First-principles data

pristine TiN(100), reaction [C2H6N]* + Ru(cymene)(chd) → [C2H6N]Ru(cymene)* + chd (Ru(cymene)(chd) = (1,3-cyclohexadiene)(p-cymene)ruthenium) at a full inhibitor layer of bis(dimethylamino)dimethylsilane (bound by SiMe2(NMe2)2 → SiC4H12N* + C2H6N*; 1.1 per nm²), less one molecule per cell,, supercell area 1.78 nm², p_gas = 10 Pa by transition-state theory on r²SCAN+rVV10 (remark: not checked against measurements; from a constrained structure, not a true saddle; its electronic state is in doubt; with estimated vibrations) -> log10 of the forward prefactor in s⁻¹ at 250 °C, with the adsorbed state as the initial state 12.6, decadic logarithm of the rate coefficient in s⁻¹ for reaction out of the adsorbed state at 250 °C -25.5
wurtzite ZnO(0001) surface hydroxylated with 5.6 OH/nm² at bridging sites, reaction [C6H6N]* + MoCl5 → Cl* + [C6H6N]MoCl4 at a full inhibitor layer of aniline (bound by aniline + OH* → C6H6N* + H2O; 4.9 per nm²), less one molecule per cell,, supercell area 1.44 nm², p_gas = 10 Pa by transition-state theory on optB88-vdW//r²SCAN+rVV10 (remark: not checked against measurements; from a constrained structure, not a true saddle; in the adsorbed product the ligand only bridges to the surface; its electronic state is in doubt; other bonds change too; the adsorbed precursor is ionized, so this holds only at about one per cell; the polar slab has an unscreened field; the reference layer relaxed to a lower form; with estimated vibrations) -> log₁₀ of the net reaction rate per surface site (s⁻¹) at 250 °C, side reactions ignored -7.6, log₁₀ of the net reaction rate per surface site (s⁻¹) at 400 °C, side reactions ignored -6.1, log₁₀ of the net reaction rate per surface site (s⁻¹) at 550 °C, side reactions ignored -5.1
pristine W(110), reaction MoO2(acac)2 → C10H13MoO6* + H* (by C-H scission; MoO2(acac)2 = bis(acetylacetonato)dioxomolybdenum) at a full inhibitor layer of aniline (bound by aniline → C6H6N* + ½ H2; 2.7 per nm²), supercell area 1.48 nm², p_gas = 10 Pa by transition-state theory on r²SCAN+rVV10 (remark: not checked against measurements; a product has no bond to the surface, and might desorb; assumes that the H is carried off; with estimated vibrations) -> log₁₀ of the net reaction rate per surface site (s⁻¹) at 150 °C, side reactions ignored -17.8, log₁₀ of the net reaction rate per surface site (s⁻¹) at 250 °C, side reactions ignored -11.9, log₁₀ of the net reaction rate per surface site (s⁻¹) at 350 °C, side reactions ignored -7.9
amorphous-like RuO2 layer on Ru(0001) with 3.8 surface OH per nm² (modelling Ru's native oxide), reaction hexyne → C6H10* (in which its C bonds to the surface's O; hexyne = 3-hexyne), supercell area 1.57 nm², p_gas = 10 Pa by transition-state theory on optB88-vdW//r²SCAN+rVV10 (remark: r2SCAN+rVV10 missed its lab check on sticking probabilities; its electronic state is in doubt; one patch of a glass that a learned potential made; with estimated vibrations) -> decadic logarithm of the rate coefficient in s⁻¹ for reaction out of the adsorbed state at 250 °C 5.5
pristine Cu(111), reaction Ta(NtBu)(NMe2)3 → C10H26N4Ta* + H* (by C-H scission; Ta(NtBu)(NMe2)3 = (tert-butylimido)tris(dimethylamido)tantalum), surface cell area 1.48 nm² by rev-vdW-DF2//r²SCAN+rVV10 (remark: r2SCAN+rVV10 missed its lab check on barriers) -> activation barrier relative to the adsorbed state 0.96 eV, transition-state level, with the zero of energy at the separated reactants -0.44 eV
pristine Mo(110), bis(cyclopentadienyl)dimethylhafnium adsorbed, surface cell area 1.12 nm² by r²SCAN+rVV10 (remark: the adsorbed molecule has a nearly broken bond) -> Δμ per cell on adsorption (positive for positive end outward) 1.05 e Å, change in work function upon adsorption -1.74 eV, ZPE correction to E_ads -0.15 eV, adsorption entropy from harmonic vibrational frequencies at 250 °C and 1 bar -227 J/(mol K)
pristine Ru(0001), reaction Ru(tmm)(CO)3 → C7H5O3Ru* + H* (by C-H scission; Ru(tmm)(CO)3 = tricarbonyl(trimethylenemethane)ruthenium) at a full inhibitor layer of 1-hexene (bound by BuCHCH2 → C6H11* + ½ H2; 4.4 per nm²), surface cell area 1.57 nm² by r²SCAN+rVV10 (remark: an unconfirmed saddle; the inhibitors move aside, over an unknown barrier) -> TS bond length of the reacting C–H pair 1.40 angstrom, TS bond length of the reacting H–Ru pair 1.78 angstrom, TS bond length of the reacting C–Ru pair 2.25 angstrom
pristine Co(0001), reaction Hf(NMe2)4 → C8H23HfN4* + H* (by C-H scission; Hf(NMe2)4 = tetrakis(dimethylamido)hafnium) at a full inhibitor layer of butanal (bound by butanal → C4H7O* + ½ H2; 6.1 per nm²), less one molecule per cell,, surface cell area 1.47 nm² by r²SCAN+rVV10 (remark: not checked against measurements; a product has no bond to the surface, and might desorb; the inhibitors move aside, over an unknown barrier; the reference layer relaxed to a lower form) -> reaction energy from the separated reactants to the adsorbed products 0.64 eV
Ge(100)-(2×1):H with one H per dimer atom, MoOCl4 adsorbed, supercell area 1.28 nm², p_gas = 10 Pa by transition-state theory on optB88-vdW//r²SCAN+rVV10 (remark: not checked against measurements; an electron probably moves on adsorption) -> log10 of the equilibrium site occupancy (fraction of sites) by the intact molecule at 250 °C, neglecting reactions -2.2
OH-terminated monoclinic HfO2(-111) (2.3 terminal and 2.3 bridging OH nm⁻²), reaction O-H* + MoCl5 → O-MoCl4* + HCl at a full inhibitor layer of (dimethylamino)trimethylsilane (bound by SiMe3(NMe2) + H* → SiC3H9* + C2H7N; 3.1 per nm²), less one molecule per cell,, supercell area 1.31 nm², p_gas = 10 Pa by transition-state theory on HSE06-D3(BJ)//r²SCAN+rVV10 (remark: not checked against measurements; from a constrained structure, not a true saddle; the reference layer relaxed to a lower form; with estimated vibrations) -> log₁₀ of the net reaction rate per surface site (s⁻¹) at 250 °C, side reactions ignored 4.1, log₁₀ of the net reaction rate per surface site (s⁻¹) at 400 °C, side reactions ignored 4.1, log₁₀ of the net reaction rate per surface site (s⁻¹) at 550 °C, side reactions ignored 4.0
pristine TiC(100), reaction [C4H9S]* + Ru(tmm)(CO)3 → [C4H9S]Ru(tmm)(CO)2* + CO (Ru(tmm)(CO)3 = tricarbonyl(trimethylenemethane)ruthenium) at a full inhibitor layer of butanethiol (bound by BuSH → C4H9S* + H*; 2.5 per nm²), supercell area 1.21 nm², p_gas = 10 Pa by transition-state theory on rev-vdW-DF2//r²SCAN+rVV10 (remark: not checked against measurements; a spectator ligand has slipped on or left its metal; from a constrained structure, not a true saddle; with estimated vibrations) -> log₁₀ of the net reaction rate per surface site (s⁻¹) at 150 °C, side reactions ignored -20.3, log₁₀ of the net reaction rate per surface site (s⁻¹) at 250 °C, side reactions ignored -17.0, log₁₀ of the net reaction rate per surface site (s⁻¹) at 350 °C, side reactions ignored -14.7
β-Si3N4(0001) with 6.0 × 10¹⁴ cm⁻² OH and 6.0 × 10¹⁴ cm⁻² NH, reaction N-H* + Ru(C6H6)(chd) → N-Ru(C6H6)(chd·H)* (Ru(C6H6)(chd) = (benzene)(1,3-cyclohexadiene)ruthenium), surface cell area 1.50 nm² by ωB97M-V//r²SCAN+rVV10 (remark: r2SCAN+rVV10 missed its lab check on barriers; a higher saddle may lie on the way; a lower path may exist; a spin crossing wasn't calculated; other bonds change too; the saddle may be that of another motion; the slab has a lower form) -> activation barrier relative to the adsorbed state 2.94 eV, transition-state level, with the zero of energy at the separated reactants 2.06 eV
pristine C54-TiSi2(001), reaction Hf(MeCp)2Me(OMe) → C14H19HfO* + H* (by C-H scission; Hf(MeCp)2Me(OMe) = methoxo(methyl)bis(methylcyclopentadienyl)hafnium), surface cell area 1.57 nm² by optB88-vdW//r²SCAN+rVV10 (remark: not checked against measurements; the slab has a lower form) -> reaction energy from the separated reactants to the adsorbed products -1.99 eV
a-SiO2 slab with 4.1 surface OH per nm², reaction O-[C3H9Si]* + Si(OH)(OtBu)3 → O-Si(OtBu)3* + [C3H9Si]OH (Si(OH)(OtBu)3 = tris(tert-butoxy)(hydroxy)silane) at a full inhibitor layer of (dimethylamino)trimethylsilane (bound by SiMe3(NMe2) + H* → SiC3H9* + C2H7N; 2.8 per nm²), supercell area 1.45 nm², p_gas = 10 Pa by transition-state theory on r²SCAN+rVV10 (remark: not checked against measurements; from a constrained structure, not a true saddle; one patch of a glass that a learned potential made; the slab has a lower form; with estimated vibrations) -> log10 of the forward prefactor in s⁻¹ at 250 °C, with the adsorbed state as the initial state 12.5, decadic logarithm of the rate coefficient in s⁻¹ for reaction out of the adsorbed state at 250 °C -22.0
bare Rh(111), reaction [C4H9S]* + Ru(EtCp)2 → EtCp* + [C4H9S]Ru(EtCp) (Ru(EtCp)2 = bis(ethylcyclopentadienyl)ruthenium) at a full inhibitor layer of butanethiol (bound by BuSH → C4H9S* + ½ H2; 7.0 per nm²), 0.99 nm² cell, gas at 10 Pa by transition-state theory on rev-vdW-DF2//r²SCAN+rVV10 (remark: not checked against measurements; a structure isn't fully relaxed; a surface atom is drawn up, over an unknown barrier; an inhibitor lifts off the surface, over an unknown barrier; from a constrained structure, not a true saddle; its electronic state is in doubt; r2SCAN+rVV10's magnetism here may be an artefact; the final products' energy is unknown; with estimated vibrations) -> log₁₀ of the net reaction rate per surface site (s⁻¹) at 150 °C, side reactions ignored -54.5, log₁₀ of the net reaction rate per surface site (s⁻¹) at 250 °C, side reactions ignored -44.4, log₁₀ of the net reaction rate per surface site (s⁻¹) at 350 °C, side reactions ignored -37.4
bare Ir(111), tetrakis(dimethylamido)hafnium adsorbed on a full inhibitor layer of aniline (bound by aniline → aniline*; 1.3 per nm²), less one molecule per cell,, 1.59 nm² cell, gas at 10 Pa by transition-state theory on r²SCAN+rVV10 (remark: not checked against measurements; with estimated vibrations) -> log10 of the equilibrium site occupancy (fraction of sites) by the intact molecule at 250 °C, neglecting reactions 0.0